DFT results

Calculations on the reaction Hf-O + H2 → Hf-H + H-O of one molecule with one Hf-O bond in a-Hf2Si2O5N2 (at one 2.11 Å bond picked as typical, with the attacked Hf bonded to 4 O and 2 N, and the leaving O to 1 Si and 2 Hf at angles of 97° and 100° to the bond, before the molecule comes) with r2SCAN+rVV10 (remark: a learned potential made the glass) yield a net charge on the attacked Hf by Bader partitioning of 2.53 e and a Bader charge on the leaving O atom of -1.47 e.